Computed values

According to PBE, InZrPd2 in Fm-3m, no. 225 has a bulk modulus of 139 GPa.